r2SCAN gives tetragonal CaIrTa [P4/nmm] a near-Fermi-level density of states (DOS, window half-width ≈ 0.2 eV) of 0.639 states/eV per atom.
r2SCAN+D3(BJ)-ATM predicts that a (110)-oriented tetragonal AgRh₂Sc₃ surface [P4/mmm] (slab thickness = 6.8 Å) has a near-Fermi-level density of states (DOS, window half-width ≈ 0.2 eV) of 0.645 states/eV per atom.
optPBE-vdW gives the (001) surface of Co2Ag2Cu3 [C2/m] (11.8 Å film) a near-Fermi-level density of states (DOS, window half-width ≈ 0.2 eV) of 0.853 states/eV per atom, a degree of spin polarisation around EF of -66.05 % and a maximum spin magnetic moment on a single atom of 1.617 μB.
WC predicts that hexagonal CuIn [P6/mmm] has a near-Fermi-level density of states (DOS, window half-width ≈ 0.2 eV) of 0.336 states/eV per atom.
r2SCAN gives a (11-20) film of ZrTa2WC4 (about 8 Å thick, with Nb for the outermost Ta) a near-Fermi-level density of states (DOS, window half-width ≈ 0.2 eV) of 0.406 states/eV per atom.
vdW-DF3-opt1 gives a (100)-oriented orthorhombic Cu₂La₂O₅ surface [Pbam] (slab thickness = 8.1 Å) a near-Fermi-level density of states (DOS, window half-width ≈ 0.2 eV) of 0.418 states/eV per atom.
HSE06 predicts that orthorhombic AlCo₂Zr₂ [Immm] has a near-Fermi-level density of states (DOS, window half-width ≈ 0.2 eV) of 0.577 states/eV per atom.
r2SCAN gives rhombohedral Co₂IrPt [R-3m] a near-Fermi-level density of states (DOS, window half-width ≈ 0.2 eV) of 1.013 states/eV per atom, an average vF of 3.627 10⁵ m/s, a degree of spin polarisation around EF of -60.92 % and a maximum spin magnetic moment on a single atom of 2.108 μB.
HSE06 predicts that a (11-20)-oriented hexagonal SbSc₂Te surface [P6₃/mmc] (slab thickness = 6.1 Å) has a near-Fermi-level density of states (DOS, window half-width ≈ 0.2 eV) of 0.473 states/eV per atom.
r2SCAN predicts that a sheet of rhombohedral NbS₈Zr₃ [R-3m] (1L nanosheet) has a near-Fermi-level density of states (DOS, window half-width ≈ 0.2 eV) of 0.429 states/eV per atom.
HSE06+D3(BJ) gives a sheet of InSb2Te4 [R-3m] (2 layers) a near-Fermi-level density of states (DOS, window half-width ≈ 0.2 eV) of 0.374 states/eV per atom.
N12 gives a (110)-oriented tetragonal CoTa₈ surface [I4/mmm] (slab thickness = 20.3 Å) a near-Fermi-level density of states (DOS, window half-width ≈ 0.2 eV) of 1.007 states/eV per atom.